Re2S2SeTe, two-dimensional (2D) nanosheet
functional: LDA
DOS near E_F (about ±0.2 eV): 0.254 states/eV per atom